Simulation summary

| crystal | space group | system | functional | result |
|---|---|---|---|---|
| MoFe₂B₄ | Immm, No. 71 | (001) surface plane, 6.3 Å thin film | PBEsol | density of states within about 0.2 eV of the Fermi energy 0.578 states/eV per atom; spin polarization P close to the Fermi level -27.54 %; largest on-site spin moment 1.554 μB |
| B2 RuTi | Pm-3m | - | r2SCAN | density of states within about 0.2 eV of the Fermi energy 0.222 states/eV per atom; average v_F 7.463 10⁵ m/s |